Simulation summary

When vacancy-mediated migration of Cu in hexagonal TaN (tantalum nitride) [P-62m, #189] (on the Ta sublattice, in a pair with one Ta vacancy) is calculated with PBEsol on r²SCAN geometries (remark: not checked against measurements; activation energies built on it missed their lab check), the activation energy for migration in the [001] direction is 3.83 eV, the upper-bound migration barrier for diffusion in the (001) plane is 4.35 eV, the upper bound on the 3D migration barrier is 4.56 eV and the energy of the highest solute–vacancy exchange transition state above the lowest-energy solute–vacancy pair is 0.65 eV.

We ran r²SCAN on HSE06 geometries on a defect pair of an O vacancy and a Si atom occupying a Hf lattice site (V_O–Si_Hf) in ferroelectric orthorhombic hafnia (charge -1, spin 1/2, on the O site with 3 Hf at a mean 2.10 Å, about C1 symmetry, nucleus: O with 3 Hf at 2.05 to 2.11 Å, 3.01 Å from the atom with the most spin) (remark: the electron may be partly the host's own) and found that its ¹⁷O quadrupole coupling constant is 1.58 MHz and its net unpaired spin inside the atomic Voronoi polyhedron is 0.022 electrons.